compound  space group  system  functional  remark  result
A15 Nb3Pt  Pm-3n  substitutional Ta impurity at the Pt site, 1/8 substitution  DFT (LDA)  -  density of states within about 0.4 eV of the Fermi level 1.021 states/eV per atom
Ca-Pt compound CaPt2  P6_3/mmc  neutral interstitial B, 36-atom supercell  DFT (LDA)  -  density of states within about 0.4 eV of the Fermi level 0.530 states/eV per atom
Ca-Mn-Pt-Ga compound Ca2MnPt4Ga3  P-4m2  neutral interstitial N, 30-atom supercell  DFT-HSE06  -  density of states within about 0.4 eV of the Fermi level 0.298 states/eV per atom; spin polarisation near the Fermi level 6.35 %; net spin moment of the cell 12.95 μB
strontium lanthanum ruthenium germanide (SrLaRu2Ge2)  P4mm  substitutional Ba impurity at the La site, 1/4 substitution  DFT-HSE06  -  density of states within about 0.4 eV of the Fermi level 0.448 states/eV per atom
Sc-Ru-Ni-Ga compound Sc4Ru2NiGa  R-3m  -  DFT-HSE06  -  density of states within about 0.4 eV of the Fermi level 0.368 states/eV per atom
ordered Sn0.25Si0.75  Pm  neutral Si-site vacancy (site 9 of 9), 24-atom supercell  GAM  -  density of states within about 0.4 eV of the Fermi level 0.169 states/eV per atom
ruthenium oxide (RuO3)  P6_322  substitutional S impurity at the O site, 1/18 substitution  DFT-HSE06  -  density of states within about 0.4 eV of the Fermi level 0.331 states/eV per atom
LaAu2ZnGa  I-4m2  Ag substituting for Au, 1 in 10  DFT-r2SCAN  -  density of states within about 0.4 eV of the Fermi level 0.570 states/eV per atom
Mo-Fe-Ga compound MoFeGa  P-62m  substitutional Ti impurity at the Mo site, 1/9 substitution  r²SCAN+SOC  doubtful: the average over energy may be far from the value at the Fermi level itself, and can even change the other way  density of states within about 0.4 eV of the Fermi level 0.466 states/eV per atom
strontium iridium arsenide (SrIr2As2)  I4/mmm  -  DFT-r2SCAN  -  density of states within about 0.4 eV of the Fermi level 0.398 states/eV per atom
Ta-Ni compound Ta2Ni5  Ibam  -  DFT (LDA)  -  density of states within about 0.4 eV of the Fermi level 0.849 states/eV per atom
4Hb-TaS2  P63/mmc  Pd substituting for Ta (site 1 of 2), 1 in 12  rVV10  -  density of states within about 0.4 eV of the Fermi level 0.536 states/eV per atom